## LiZnIn [C2/m, no. 12]
PET-OMAD-S (machine-learned potential) results
Hill shear modulus: 18.78 GPa
aggregate Young's modulus Y (VRH): 49.73 GPa
Poisson's ratio (Voigt–Reuss–Hill average): 0.324
longitudinal wave speed c_L in a polycrystal: 3.548 km/s
polycrystalline transverse sound velocity: 1.812 km/s
Debye temperature from elastic wave velocities: 230.2 K

## Rb₂MgCdF₆ [Fm3̄m, no. 225]
vdW-DF-cx results
Hill shear modulus: 34.88 GPa
aggregate Young's modulus Y (VRH): 88.20 GPa
elastic modulus C11: 123.0 GPa
elastic modulus C12: 32.00 GPa
elastic modulus C44: 29.17 GPa

## AgSeO₃ [P2₁/m, no. 11], same cell size and shape as AgTeO₃
DFT (PBEsol) results
Hill shear modulus: 20.55 GPa
aggregate Young's modulus Y (VRH): 50.93 GPa
Poisson's ratio (Voigt–Reuss–Hill average): 0.239
longitudinal wave speed c_L in a polycrystal: 3.231 km/s
polycrystalline transverse sound velocity: 1.892 km/s

## FeCo4Ni8 [C2/m]
SevenNet-l3i5 (machine-learned potential) results
Hill shear modulus: 97.89 GPa
aggregate Young's modulus Y (VRH): 255.6 GPa
Poisson's ratio (Voigt–Reuss–Hill average): 0.305
longitudinal wave speed c_L in a polycrystal: 6.229 km/s
polycrystalline transverse sound velocity: 3.297 km/s
Debye temperature from elastic wave velocities: 496.4 K

## RuGaH₆ [R3̄, no. 148]
HSE06 hybrid DFT results
remark: doubtful: it relaxed to a cell whose proportions differ from the given one's by over 8%
Hill shear modulus: 30.58 GPa
aggregate Young's modulus Y (VRH): 70.66 GPa
elastic modulus C11: 72.43 GPa
elastic modulus C12: -1.66 GPa
elastic modulus C13: 21.21 GPa
elastic modulus C33: 91.78 GPa

## WCu3 [Immm]
PET-OMat-S (machine-learned potential) results
Hill shear modulus: 50.61 GPa
aggregate Young's modulus Y (VRH): 139.4 GPa
Poisson's ratio (Voigt–Reuss–Hill average): 0.378
longitudinal wave speed c_L in a polycrystal: 4.617 km/s
polycrystalline transverse sound velocity: 2.046 km/s
Debye temperature from elastic wave velocities: 293.4 K

## Zr₂FeGaC [P4/mmm, no. 123]
PET-OMat-S (machine-learned potential) results
remark: not the ground state
Hill shear modulus: 50.78 GPa
aggregate Young's modulus Y (VRH): 135.7 GPa
elastic modulus C11: 271.2 GPa
elastic modulus C12: 76.98 GPa
elastic modulus C13: 79.56 GPa
elastic modulus C33: 228.4 GPa

## Ni₅CoPd₃Pt [Pmm2, no. 25]
MACE-MPA-0 (machine-learned potential) results
Hill shear modulus: 79.08 GPa
aggregate Young's modulus Y (VRH): 208.5 GPa
Poisson's ratio (Voigt–Reuss–Hill average): 0.318
longitudinal wave speed c_L in a polycrystal: 5.149 km/s
polycrystalline transverse sound velocity: 2.658 km/s
Debye temperature from elastic wave velocities: 378.2 K